CdHgS2 [P3m1] by MS2 (remark: doubtful: it includes the strain energy of another functional's geometry) -> formation energy -0.36 eV per atom
In8P7As [P3m1] by r²SCAN -> calculated E_g 0.82 eV